DFT results

H interstitial in amorphous In-Ga-O (In:Ga = 1:5), mean over samples
functional: HSE06 (relaxed in HSE06)
remark: a learned potential made the glass; the activation energy is too high, to judge by measurements
long-range migration barrier from the deepest site (charge +1): 1.47 eV

interstitial H in amorphous InGaZnO4 of low density (5.24 g/cm³), 168-atom sample no. 4
functional: HSE06
remark: a learned potential made the glass; the activation energy is too high, to judge by measurements
long-range migration barrier from the deepest site (charge +1): 1.32 eV

interstitial H in amorphous In-Zn oxide (In:Zn = 5:1), mean over samples
functional: DD-PBE0
remark: a learned potential made the glass; the activation energy is too high, to judge by measurements
long-range migration barrier from the deepest site (charge +1): 1.30 eV

hydrogen interstitial (H_i) in a-In-Ga-Zn-O with In:Ga:Zn = 2:1:1, 171-atom sample no. 3
functional: HSE06 (relaxed in HSE06)
remark: a learned potential made the glass; the activation energy is too high, to judge by measurements
long-range migration barrier from the deepest site (charge +1): 1.54 eV